DFT results

We ran ωB97X-D3(BJ) on the gas-phase oxidative addition NbCp(CO)3 + CH3OH → NbH(CH3O)Cp(CO)3 and found that its reaction entropy at 298 K and 1 bar is -161.7 J/(mol K) and its zero-point contribution to the reaction enthalpy is -5.9 kJ/mol.
When the gas-phase oxidative addition Pt(CH3)2(CO)2 + HI → PtH(CH3)2I(CO)2 is calculated with ωB97X-D3(BJ) (remark: the path may end in a higher isomer of the product), the reaction entropy at 298 K and 1 bar is -149.0 J/(mol K) and the zero-point contribution to the reaction enthalpy is 14.7 kJ/mol.